{"compound": "a-GaZnO (Ga:Zn = 5:1)", "system": "O atom (bonded to 3 Ga at 1.86 to 2.09 Å), defect-free, quenched sample 8", "method": "HSE06 on r2SCAN geometries", "remark": "such values missed their lab check; a learned potential made the glass", "quadrupole coupling C_Q of ¹⁷O [MHz]": 4.99}
{"compound": "amorphous multicomponent oxide with In, Ga and Zn cations in a mole ratio of 1:3:2", "system": "O atom (bonded to 2 In, 1 Ga and 1 Zn; 4.00 Å from the defect) at interstitial H (charge -1; as a hydroxyl; nearest metals Ga at 2.4 Å, Ga at 2.7 Å, Ga at 2.7 Å, Zn at 2.7 Å and Zn at 2.7 Å)", "method": "r²SCAN", "remark": "such values missed their lab check; a learned potential made the glass; metals trap two of the electrons, and in HSE06 such forms are almost never as stable as charge +1; includes a lasting rearrangement of the glass", "quadrupole coupling C_Q of ¹⁷O [MHz]": -2.80, "field-gradient asymmetry η": 0.63}
{"compound": "amorphous multicomponent oxide with In, Ga and Zn cations in a mole ratio of 10:1:1", "system": "O atom (bonded to 4 In at 2.09 to 2.24 Å), defect-free, quenched sample 6", "method": "r²SCAN", "remark": "such values missed their lab check; a learned potential made the glass", "quadrupole coupling C_Q of ¹⁷O [MHz]": 3.28, "field-gradient asymmetry η": 0.28}
{"compound": "a-InZnO (In:Zn = 1:2)", "system": "O atom (neighbours Zn at 2.00 Å (which has 4 O), Zn at 2.01 Å (4 O), Zn at 2.06 Å (4 O), In at 2.06 Å (4 O); 2.26 Å from the defect) at an O vacancy (charge +2; the missing O was bonded to 2 In and 2 Zn; nearest metals Zn at 2.2 Å, In at 2.5 Å, In at 2.6 Å, Zn at 2.7 Å and Zn at 3.1 Å)", "method": "LAK on r2SCAN geometries", "remark": "such values missed their lab check; a learned potential made the glass; the sign means little, as η is near 1", "quadrupole coupling C_Q of ¹⁷O [MHz]": 1.46, "field-gradient asymmetry η": 0.99}
{"compound": "a-InZnO (In:Zn = 5:1)", "system": "O atom (bonded to 4 In; 3.78 Å from the defect) at interstitial H (charge -1; as a hydroxyl; nearest metals Zn at 2.5 Å, In at 2.7 Å, In at 2.9 Å, In at 2.9 Å and In at 3.1 Å)", "method": "LAK on r2SCAN geometries", "remark": "such values missed their lab check; a learned potential made the glass; it may ionize in a larger cell; metals trap two of the electrons, and in HSE06 such forms are almost never as stable as charge +1; includes a lasting rearrangement of the glass", "quadrupole coupling C_Q of ¹⁷O [MHz]": -2.71}
{"compound": "amorphous multicomponent oxide with In, Ga and Zn cations in a mole ratio of 3:1:1", "system": "O atom (bonded to 3 In and 1 Ga; 3.64 Å from the defect) at an O vacancy holding two H (charge 0; as two H on metals; the missing O was bonded to 4 In; nearest metals In at 2.1 Å, In at 2.2 Å, In at 2.4 Å, In at 2.6 Å and In at 3.8 Å)", "method": "LAK on r2SCAN geometries", "remark": "such values missed their lab check; a learned potential made the glass; the structure isn't a minimum in HSE06", "quadrupole coupling C_Q of ¹⁷O [MHz]": 1.98}
{"compound": "a-GaZnO (Ga:Zn = 1:2)", "system": "O atom (bonded to 2 Ga and 1 Zn; 3.63 Å from the defect) at an O vacancy with one H 2.4 Å away (charge -1; as H on metal; the missing O was bonded to 1 Ga and 3 Zn; the metals nearest to the vacant site are Zn at 1.6 Å, Ga at 1.8 Å, Zn at 2.0 Å, Zn at 2.5 Å and Zn at 3.5 Å)", "method": "HSE06 on r2SCAN geometries", "remark": "such values missed their lab check; a learned potential made the glass; metals trap two of the electrons, and in HSE06 such forms are almost never as stable as charge +1", "quadrupole coupling C_Q of ¹⁷O [MHz]": 6.05}
{"compound": "amorphous multicomponent oxide with In, Ga and Zn cations in a mole ratio of 5:1:3", "system": "O atom (bonded to 2 In and 2 Zn; 3.97 Å from the defect) at interstitial H (charge +1; as a hydroxyl; nearest metals Zn at 2.6 Å, In at 2.6 Å, In at 2.7 Å, In at 2.7 Å and In at 2.8 Å)", "method": "r²SCAN", "remark": "such values missed their lab check; a learned potential made the glass", "quadrupole coupling C_Q of ¹⁷O [MHz]": 2.56, "field-gradient asymmetry η": 0.76}
{"compound": "amorphous multicomponent oxide with In, Ga and Zn cations in a mole ratio of 3:2:1", "system": "O atom (bonded to 2 In and 1 Ga at 1.83 to 2.20 Å), defect-free, quenched sample 8", "method": "r²SCAN", "remark": "such values missed their lab check; a learned potential made the glass", "quadrupole coupling C_Q of ¹⁷O [MHz]": 4.58, "field-gradient asymmetry η": 0.25}
{"compound": "amorphous Ga-Zn oxide (Ga:Zn = 2:1)", "system": "O atom (bonded to 2 Ga and 1 Zn; 3.89 Å from the defect) at interstitial H (charge +1; as a hydroxyl; nearest metals Ga at 2.3 Å, Ga at 2.6 Å, Ga at 2.7 Å, Ga at 3.1 Å and Ga at 3.3 Å)", "method": "HSE06 on r2SCAN geometries", "remark": "such values missed their lab check; a learned potential made the glass; includes a lasting rearrangement of the glass; the sign means little, as η is near 1", "quadrupole coupling C_Q of ¹⁷O [MHz]": -5.05}
{"compound": "amorphous multicomponent oxide with In, Ga and Zn cations in a mole ratio of 1:1:2", "system": "O atom (bonded to 2 In and 2 Zn; 2.65 Å from the defect) at interstitial H (charge +1; as a hydroxyl; nearest metals Ga at 2.5 Å, Zn at 2.6 Å, Ga at 2.7 Å, In at 2.7 Å and In at 2.8 Å)", "method": "HSE06 on r2SCAN geometries", "remark": "such values missed their lab check; a learned potential made the glass; includes a lasting rearrangement of the glass", "quadrupole coupling C_Q of ¹⁷O [MHz]": 1.83}
{"compound": "amorphous In-Ga oxide (In:Ga = 2:1)", "system": "O atom (bonded to 3 In at 2.08 to 2.24 Å), defect-free, quenched sample 4", "method": "r²SCAN", "remark": "such values missed their lab check; a learned potential made the glass", "quadrupole coupling C_Q of ¹⁷O [MHz]": 5.94, "field-gradient asymmetry η": 0.57}
{"compound": "amorphous phase of InGaZnO₄ (3 K/ps quench)", "system": "O atom (bonded to 2 Ga and 2 Zn; to 1 Ga and 2 Zn without the defect; 3.17 Å from the defect) at an O vacancy holding one H (charge -1; as H on metal; the missing O was bonded to 2 In and 2 Zn; nearest metals In at 1.7 Å, Zn at 1.9 Å, In at 2.1 Å, Zn at 2.4 Å and Ga at 3.4 Å)", "method": "LAK on r2SCAN geometries", "remark": "such values missed their lab check; a learned potential made the glass; it may ionize in a larger cell; metals trap two of the electrons, and in HSE06 such forms are almost never as stable as charge +1", "quadrupole coupling C_Q of ¹⁷O [MHz]": 1.84}
{"compound": "a-InZnO (In:Zn = 2:1)", "system": "O atom (bonded to 3 In; 2.67 Å from the defect) at interstitial H (charge -1; as H on metal; nearest metals Zn at 1.7 Å, In at 2.1 Å, In at 2.2 Å, In at 3.0 Å and In at 3.0 Å)", "method": "LAK on r2SCAN geometries", "remark": "such values missed their lab check; a learned potential made the glass; usually not the lowest form at this charge", "quadrupole coupling C_Q of ¹⁷O [MHz]": 3.72}
{"compound": "a-InZnO (In:Zn = 1:3)", "system": "O atom (bonded to 2 In and 2 Zn at 1.95 to 2.32 Å), defect-free, quenched sample 5", "method": "HSE06 on r2SCAN geometries", "remark": "such values missed their lab check; a learned potential made the glass", "quadrupole coupling C_Q of ¹⁷O [MHz]": 2.81}
{"compound": "amorphous multicomponent oxide with In, Ga and Zn cations in a mole ratio of 4:1:1", "system": "O atom (bonded to 3 In and 1 Zn; 3.99 Å from the defect) at interstitial H (charge -1; as a hydroxyl; nearest metals In at 2.4 Å, Ga at 2.5 Å, In at 2.5 Å, In at 2.6 Å and Zn at 2.7 Å)", "method": "r²SCAN", "remark": "such values missed their lab check; a learned potential made the glass; it may ionize in a larger cell; metals trap two of the electrons, and in HSE06 such forms are almost never as stable as charge +1; includes a lasting rearrangement of the glass", "quadrupole coupling C_Q of ¹⁷O [MHz]": 1.49, "field-gradient asymmetry η": 0.57}
{"compound": "amorphous In-Ga oxide (In:Ga = 1:2)", "system": "O atom (bonded to 1 In and 2 Ga; 2.95 Å from the defect) at an O vacancy holding one H (charge -1; as H on metal; the missing O was bonded to 3 Ga; nearest metals Ga at 2.0 Å, Ga at 2.0 Å, Ga at 2.6 Å, In at 3.2 Å and Ga at 3.3 Å)", "method": "r²SCAN", "remark": "such values missed their lab check; a learned potential made the glass; metals trap two of the electrons, and in HSE06 such forms are almost never as stable as charge +1", "quadrupole coupling C_Q of ¹⁷O [MHz]": 5.55, "field-gradient asymmetry η": 0.34}
{"compound": "a-InGaO (In:Ga = 1:5)", "system": "O atom (bonded to 2 In and 2 Ga; 3.35 Å from the defect) at an O vacancy holding one H (charge -1; as H on metal; the missing O was bonded to 1 In and 2 Ga; nearest metals Ga at 1.7 Å, In at 1.8 Å, Ga at 2.2 Å, Ga at 3.2 Å and Ga at 3.3 Å)", "method": "HSE06 on r2SCAN geometries", "remark": "such values missed their lab check; a learned potential made the glass; metals trap two of the electrons, and in HSE06 such forms are almost never as stable as charge +1", "quadrupole coupling C_Q of ¹⁷O [MHz]": -1.63}
{"compound": "amorphous multicomponent oxide with In, Ga and Zn cations in a mole ratio of 2:3:1", "system": "O atom (bonded to 1 In and 2 Ga at 1.83 to 2.24 Å), defect-free, quenched sample 5", "method": "HSE06 on r2SCAN geometries", "remark": "such values missed their lab check; a learned potential made the glass", "quadrupole coupling C_Q of ¹⁷O [MHz]": 4.00}
{"compound": "a-InZnO (In:Zn = 1:5)", "system": "O atom (bonded to 4 Zn; 2.60 Å from the defect) at interstitial H (charge -1; as H on metal; nearest metals Zn at 1.7 Å, In at 1.9 Å, Zn at 2.7 Å, Zn at 2.8 Å and Zn at 3.0 Å)", "method": "HSE06 on r2SCAN geometries", "remark": "such values missed their lab check; a learned potential made the glass; usually not the lowest form at this charge; includes a lasting rearrangement of the glass", "quadrupole coupling C_Q of ¹⁷O [MHz]": -2.78}
{"compound": "amorphous multicomponent oxide with In, Ga and Zn cations in a mole ratio of 1:4:1", "system": "O atom (bonded to 3 Ga; 2.75 Å from the defect) (the lower in coupling of 2 such) at interstitial H (charge -1; as H on metal; nearest metals Ga at 1.7 Å, Zn at 1.8 Å, Ga at 2.8 Å, Ga at 3.0 Å and Ga at 3.1 Å)", "method": "HSE06 on r2SCAN geometries", "remark": "such values missed their lab check; a learned potential made the glass; usually not the lowest form at this charge", "quadrupole coupling C_Q of ¹⁷O [MHz]": -6.17}
{"compound": "amorphous Ga-Zn oxide (Ga:Zn = 1:1)", "system": "O atom (bonded to 1 Ga and 3 Zn; 3.64 Å from the defect) at interstitial H (charge -1; as a hydroxyl; nearest metals Zn at 2.4 Å, Zn at 2.4 Å, Zn at 2.6 Å, Zn at 2.7 Å and Zn at 3.2 Å)", "method": "HSE06 on r2SCAN geometries", "remark": "such values missed their lab check; a learned potential made the glass; metals trap two of the electrons; includes a lasting rearrangement of the glass; the sign means little, as η is near 1", "quadrupole coupling C_Q of ¹⁷O [MHz]": 2.49}
{"compound": "a-GaZnO (Ga:Zn = 1:5)", "system": "O atom (bonded to 1 Ga and 2 Zn; 2.78 Å from the defect) at interstitial H (charge -1; as H on metal; nearest metals Zn at 1.7 Å, Zn at 1.7 Å, Ga at 2.9 Å, Zn at 3.2 Å and Zn at 3.2 Å)", "method": "LAK on r2SCAN geometries", "remark": "such values missed their lab check; a learned potential made the glass; usually not the lowest form at this charge", "quadrupole coupling C_Q of ¹⁷O [MHz]": 3.39}
{"compound": "Ga₂O₃ in the amorphous state", "system": "O atom (bonded to 3 Ga; 3.15 Å from the defect) at an O vacancy holding two H (charge +2; as one H on metal and a hydroxyl; the missing O was bonded to 3 Ga; nearest metals Ga at 1.8 Å, Ga at 1.8 Å, Ga at 2.3 Å, Ga at 2.9 Å and Ga at 3.3 Å)", "method": "LAK on r2SCAN geometries", "remark": "such values missed their lab check; a learned potential made the glass", "quadrupole coupling C_Q of ¹⁷O [MHz]": 5.49}